First-principles data

crystal; system; theory; remark; shortest interfacial S-Hf bond, adsorbate S to substrate Hf [Å]; minimum H-bond length, adsorbate S-H···O (H···acceptor distance) [Å]; largest S-H bond length change, adsorbed minus free molecule [Å]
H2S adsorbed on bare monoclinic HfO2(001); coverage 0.95 per nm², intact; r2SCAN+rVV10; "the surface is metastable, as it has a lower form; at best metastable, as a reacted form is lower in r2SCAN+rVV10"; 2.75; 1.89; 0.034